RPBE run on cubic C (carbon) in Fd-3m, shear plane (110), shear direction [001], remaining stresses zero (remark: the same calculation in r2SCAN missed its lab check) finished: ideal shear strength (ISS) taken as the first peak in true stress = 81.7 GPa
PBEsol run on Al2O3 in R-3c, corundum-type structure, in shear on (01-12) along [0-111], other stresses relaxed (remark: the same calculation in r2SCAN missed its lab check) finished: ideal shear strength (ISS) taken as the first peak in true stress = 29.5 GPa